Computed values

Q: What does PBE give for the CdHgSeTe(11-20) surface in P3m1, trigonal (6.8 Å film)?
A: The surface energy is 0.1 J/m2.